First-principles data

## α-cristobalite SiO2(101) slab with 4.9 single Si–OH groups per square nanometer of surface, reaction O-H* + O-Zr(NMe2)3* → (O)2Zr(NMe2)2* + HNMe2 (later ligand exchange; following O-H* + Zr(NMe2)4 → O-Zr(NMe2)3* + HNMe2; the grafted Zr is bonded to one O and one OH of the surface), computational cell spanning 1.63 nm^2
rev-vdW-DF2//r²SCAN+rVV10 results
remark: not checked against measurements; the starting surface has a lower form
energy of the separated products relative to the initial state: -0.18 eV
reaction energy to the separated products, at the best site found: -0.31 eV
surface reaction energy before desorption of the gaseous product: -1.05 eV
desorption energy of the gaseous byproduct: 0.87 eV

## formation of cyclo[CH2CH2CH2CH2CH]* and H* from cyclo[CH2CH2CH2CH2CH2]* on the Ti5Si3(0001) facet with Si/Ti termination
r²SCAN+rVV10//rev-vdW-DF2 results
remark: not checked against measurements; run without spin, with rev-vdW-DF2's change with spin added; the program warned about an electronic state
ΔEr (each adsorbed species calculated separately): -2.08 eV

## the reaction HCHO* → HCO* + H* on Ir(111) precovered with 2.9 PF3 per nm², 1.03 nm² cell
rev-vdW-DF2 results
remark: not checked against measurements
ΔEr (each adsorbed species calculated separately): -0.58 eV

## clean InAs(110) surface, etch step (*As)(*Br)InBr2 → the surface without it + InBr3(g) (InBr3 leaving; once the site has reacted with 3 Br2), in-plane supercell area: 1.57 nm2
ωB97M-V//r²SCAN+rVV10 results
remark: not checked against measurements
energy of reaction with the products at infinite separation: 1.42 eV

## vitreous LaAlO3, reaction Al-O + H2O → Al-OH + H-O of one molecule with one Al-O bond, reaction at Al in 4-fold O coordination, cleaving a representative 1.78 Å bond to O that is linked to 2 Al and 1 La at 114° and 122° to the cleaved bond
r²SCAN+rVV10 results
remark: this method missed its lab check on reaction energies; a learned potential made the glass; other bonds change too; the search is unsure in glasses with a metal
energy of reaction from the separated gas molecule and glass, negative when energetically favored: -0.08 eV

## hydroxylated rutile SnO2(110), with 4.7 terminal OH and 4.7 bridging OH per nm², reaction O-H* + SiH3(NiPr2) → O-SiH3* + HNiPr2 (first ligand exchange), 1.29 nm² cell
HSE06-D3(BJ)//r²SCAN+rVV10 results
remark: not checked against measurements; other bonds change too; sensitive to the slab's thickness
reaction energy from separated reactants to separated products: -0.73 eV

## hydroxylated monoclinic HfO2(-111), with 2.3 terminal OH and 2.3 bridging OH per nm², reaction O-H* + SiH2Me2 → O-SiHMe2* + H2 (first ligand exchange), 1.31 nm² cell
rev-vdW-DF2//r²SCAN+rVV10 results
remark: not checked against measurements; other bonds change too
reaction energy from separated reactants to separated products: -0.55 eV
reaction energy from isolated reactants to adsorbed products (before desorption): -0.62 eV
desorption energy of the gaseous byproduct: 0.08 eV

## the reaction (Cp)* → cyclo[CCHCHCHCH]* + H* on Si/Ti-terminated C54-TiSi2(131) (axes a < b < c)
optB88-vdW//rev-vdW-DF2 results
remark: not checked against measurements
ΔEr (each adsorbed species calculated separately): 0.15 eV

## splitting of surface-bound SiH3CH3 into adsorbed SiH2CH3 and one hydrogen adatom on the silicon-terminated (112) face of tetragonal WSi2 precovered with 8.0 chlorine atoms per square nanometer, periodic surface cell of 1.24 square nanometres
optB88-vdW//rev-vdW-DF2 results
remark: not checked against measurements; the surface itself rearranges; the layer rearranges into a lower form than its reference; the layer rearranges into a higher form than its reference, and a lower one may exist; the layer has a lower arrangement that the search missed; may include a further rebuilding of the surface
ΔEr (each adsorbed species calculated separately): 0.24 eV

## OSG (SiCOH) with one methyl group per Si atom (modeled as Si22C22O33H66), reaction Si-O + CH3OH → Si-OCH3 + H-O of one molecule with one Si-O bond, one bond chosen as representative, 1.63 Å long, coordination 3 O + 1 C at the attacked Si and 2 Si at the leaving O, angle at that O 148°
PBE0-D3(BJ) on r²SCAN+rVV10 geometries results
remark: the same calculation in r2SCAN+rVV10 missed its lab check on reaction energies; the glass is a bond-switching model
energy of reaction from the separated gas molecule and glass, negative when energetically favored: 0.17 eV

## pristine GaSb(110), etch step *GaCl + HCl(g) → *GaCl-Cl + H (on 1 Sb) (HCl splitting its H-Cl bond; once the site has reacted with 1 HCl), lateral cell size: 1.58 nm²
RPBE//r²SCAN+rVV10 results
remark: not checked against measurements; other bonds change too; the product isn't quite the equation's
energy change on forming the product from the separated reactants: -0.37 eV

## LaF3 (0001) surface, ligand transfer F* + SiFCl3 → Cl* + SiF2Cl2, which hands Cl to a top La atom (originally bonded to 9 F), in-plane supercell area: 1.33 nm2
ωB97M-V//r²SCAN+rVV10 results
remark: not checked against measurements; other bonds change too
reaction energy from the strongest-bound state located to the separated products: 0.76 eV

## otherwise unpassivated Si(001)-(2×1), reaction F* + H* → HF(g) (recombinative desorption) at facing atoms of two dimer rows (Si-F and Si-H), 2.36 nm² simulation cell
HSE06-D3(BJ)//r²SCAN+rVV10 results
remark: not checked against measurements; a state with two lone dangling bonds may have a lower, spin-polarized form
E_rxn to fully separated products: 2.63 eV
surface reaction energy excluding product desorption: 2.29 eV
desorption energy E_des (gaseous product): 0.34 eV

## the reaction Rh(CH2CHCH2)(CO)2* → Rh(CO)2* + CH2CHCH2* on Rh(100)
rev-vdW-DF2 results
remark: this method puts whole depositions too far uphill
ΔEr (each adsorbed species calculated separately): -0.37 eV

## amorphous SiO2 containing one OH for every six silicon atoms (simulated as Si36O75H6), reaction Si-OH + CH3OH → Si-OCH3 + H2O of one molecule with one Si-OH bond, avg. over 3 typical bond sites
PBE0-D3(BJ) on r²SCAN+rVV10 geometries results
remark: the same calculation in r2SCAN+rVV10 missed its lab check on reaction energies; the glass is a bond-switching model
ΔE_rxn (vs. free molecule + empty glass, by-product removed to the gas phase, negative = favourable): 0.08 eV

## the reaction AlH3(N(CH3)3)* → AlH3* + N(CH3)3* on Al/Ru-terminated RuAl(110)
r²SCAN+rVV10//rev-vdW-DF2 results
remark: this method puts whole depositions too far uphill; the slab's lower magnetic state isn't used
ΔEr (each adsorbed species calculated separately): 0.08 eV

## surface step NH3* + Cl* → NH2* + HCl* on the Al-terminated (110) surface of D0_23 ZrAl3
optB88-vdW//rev-vdW-DF2 results
remark: not checked against measurements
ΔEr (each adsorbed species calculated separately): 0.96 eV

## CH3C(CH3)NC(CH3)NCH(CH2)CH2_ads → CH3C(CH2)NC(CH3)NCH(CH2)CH2_ads + H_ads on aluminum-terminated NiAl(100)
r²SCAN+rVV10//rev-vdW-DF2 results
remark: not checked against measurements
ΔEr (each adsorbed species calculated separately): -0.33 eV

## reaction Al(N(CH3)2)(acac)* → Al(N(CH3)2)* + acac* on Al/Cu-terminated θ-CuAl2(101), acac: acetylacetonate
rev-vdW-DF2 results
remark: this method puts whole depositions too far uphill
ΔEr (each adsorbed species calculated separately): 0.69 eV

## SiClF3(ads) → SiClF2(ads) + F(ads) on CoSi2(110) with mixed Co/Si termination
optB88-vdW//rev-vdW-DF2 results
remark: not checked against measurements
ΔEr (each adsorbed species calculated separately): -0.44 eV

## bare (110) surface of rutile GeO2, etch step *GeBr3 + HBr(g) → *GeBr3-Br + H (on 1 O) (HBr splitting its H-Br bond; once the site has reacted with 3 HBr), lateral cell size: 1.07 nm²
HSE06-D3(BJ)//r²SCAN+rVV10 results
remark: not checked against measurements; other bonds change too; sensitive to the slab's thickness
energy change on forming the product from the separated reactants: -1.93 eV

## Cu(111) surface, no adsorbates or surface termination groups, reaction SiH3* → SiH2* + H* (further dissociation; following SiH4 → SiH3* + H*; the grafted Si is bonded to three Cu of the surface), 0.88 nm² simulation cell
rev-vdW-DF2//r²SCAN+rVV10 results
remark: not checked against measurements
E_rxn: 0.25 eV
reaction energy into the product at the optimal site identified: 0.12 eV

## Mo(CO)6* → Mo(CO)5* + CO* on Si-terminated Mo5Si3(110)
r²SCAN+rVV10//rev-vdW-DF2 results
remark: this method puts whole depositions too far uphill; a ligand is bound by another atom than usual
ΔEr (each adsorbed species calculated separately): -2.53 eV

## conversion of Ta(CH3O)4(NH2)* to Ta(CH3OH)(CH3O)3(NH)* on N-terminated ε-TaN(10-11)
RPBE//rev-vdW-DF2 results
remark: this method puts whole depositions too far uphill; a bond is so stretched that an adsorbate may be little more than its pieces
ΔEr (each adsorbed species calculated separately): 0.34 eV